DFT results

Calculations on B_Ga–Be_i in wurtzite GaN (P63mc) (charge 0, atom: Be with 2 N at 1.64 to 1.66 Å, 1 B at 2.00 Å and 1 Ga at 2.09 Å, part of the defect) with HSE06 ΔSCF on r2SCAN geometries (remark: such values missed their lab check, which had only other elements) yield a Be 1s core-level binding energy shift relative to substitutional Be on the Ga site in charge state -1 of -0.16 eV. With HSE06 ΔSCF on r2SCAN geometries, we obtain for Be on Ga's site next to Ga on As's site in zinc-blende GaAs (F-43m) (charge +1, atom: Be with 3 As at 2.21 to 2.22 Å and 1 Ga at 2.79 Å, part of the defect) (remark: such values missed their lab check, which had only other elements; the ground state's spin is unsure; one k-point can split like atoms by about 0.3 eV) a Be 1s core-level binding energy shift relative to substitutional Be on the Ga site in charge state -1 of 0.78 eV. Calculations on Be on Si's site next to interstitial O in 4H-SiC (P63mc) (4H polytype, charge 0, on the Si site with 4 C at 1.89 to 1.90 Å, atom: Be with 1 O at 1.50 Å and 2 C at 1.71 Å, part of the defect) with HSE06 ΔSCF on r2SCAN geometries (remark: such values missed their lab check, which had only other elements) yield a Be 1s core-level binding energy shift relative to substitutional Be on the Si site in charge state -2 of 1.63 eV. With HSE06 ΔSCF on r2SCAN geometries, we obtain for Be on B's site next to a vacancy of N in h-BN (P63/mmc) (at the measured lattice, charge 0, atom: Be with 2 N at 1.56 Å, part of the defect) (remark: such values missed their lab check, which had only other elements) a Be 1s core-level binding energy shift relative to substitutional Be on the B site in charge state -1 of 2.91 eV. Calculations on a vacancy of O next to interstitial H in wurtzite BeO (P63mc) (charge +1, atom: Be with 3 O at 1.58 Å, 1.9 Å from the defect) with r2SCAN ΔSCF (remark: such values missed their lab check, which had only other elements; the H fills the vacancy) yield a change in beryllium 1s binding energy from its perfect-crystal value of 1.10 eV. Calculations on Be_Ga–C_O in monoclinic Ga2O3 (charge +1, on the O site with 3 Ga at 1.84 to 1.94 Å and the Ga site with 4 O at 1.84 to 1.87 Å, atom: Be with 2 O at 1.52 to 1.55 Å and 1 C at 1.68 Å, part of the defect) with HSE06 ΔSCF on r2SCAN geometries (remark: such values missed their lab check, which had only other elements) yield a Be 1s core-level binding energy shift relative to substitutional Be on the Ga site in charge state -1 of -0.10 eV.